Computed values

charge-compensated Tm-doped tetragonal Hf0.5Zr0.5O2 (P42/nmc) with Tm on 6.25% of cation sites and vacancies on 1.56% of O sites, fully relaxed, single Hf15Zr15Tm2O63 SQS by LDA (remark: not checked against measurements) => shortest pseudocubic lattice parameter 5.029 Å, median of the three pseudocubic lattice parameters 5.038 Å, longest pseudocubic lattice constant 5.087 Å
pristine tantalum (110) substrate, surface Ta atom (bonded to 10 Ta, and to Cl and Ta of the adsorbate; 0.1 Å above the adsorbate-free surface's top heavy atom; one of 2 alike) beside reacted TaCl5 (split into Cl3Ta (on Ta) and 2 × Cl (on Ta)), θ = 0.81 nm⁻² by RPBE ΔSCF on r²SCAN+rVV10 geometries (remark: its lab check passed, but had no case like this; other products may be lower) => Ta 4f7/2 binding energy (referenced to the Fermi level, calibrated to one measured line) 22.03 eV, tantalum 4f7/2 core-electron binding energy shift (ΔCEBE) from the same level in the substrate 0.46 eV